ordered KCl0.8Br0.2 [R-3m] / r2SCAN+D4 (remark: doubtful: it includes the strain energy of another functional's geometry) / formation energy from the elements: -2.2 eV per atom
rock-salt zirconium monocarbide [Fm-3m] / DFT-PBE / bulk modulus B_0: 224 GPa; vs experimental value: bulk modulus = 223 GPa (rock salt, single crystal, from measured single-crystal elastic constants)
SiSSe [P3m1] / PBE+D3(BJ) / G_H: 31.64 GPa / Young's modulus (Voigt–Reuss–Hill average): 76.74 GPa / elastic stiffness c11: 182.8 GPa / elastic stiffness c12: 41.49 GPa / elastic stiffness c13: 8.83 GPa
RuCo3NiSi10 [Imm2], +3% (001) biaxial strain / SevenNet-l3i5 (machine-learned potential) (remark: doubtful: it relaxed to a cell whose proportions differ from the given one's by over 8%) / strain energy per atom: 5.032 meV/atom / mean in-plane stress (negative in compression): 1.672 GPa